Calculated properties

| compound | case | theory | remark | lower bound on log10 of the ratio of uptake rates, Ru(0001) to SiOCH, at 250 °C | lower bound on log10 of the ratio of uptake rates, Ru(0001) to SiOCH, at 350 °C | upper limit of log10(R_Ru(0001)/R_SiOCH) for uptake at 250 °C | upper limit of log10(R_Ru(0001)/R_SiOCH) for uptake at 350 °C |
|---|---|---|---|---|---|---|---|
| bare Ru(0001) vs. methylated a-SiO2 as a SiOCH model (2.8 nm⁻² Si-CH3, 1.4 nm⁻² OH) | initial uptake of tricarbonyl(trimethylenemethane)ruthenium after the inhibitor acetylacetone (enol) (100 Pa; a full layer wherever it stays), under 10 Pa of precursor | transition-state theory on rev-vdW-DF2//r2SCAN+rVV10 (no better than guessing on published processes) | this method missed its lab check on sticking probabilities; first steps on ideal surfaces, not a film's selectivity; one patch of a glass that a learned potential made; the limits are for a further step that takes 1 s or no time; the slab may have a lower form; this approach missed its lab check on selectivity; uptake on Ru(0001) is rough; uptake on SiOCH may be too low | -0.3 | -0.3 | 2.1 | 3.8 |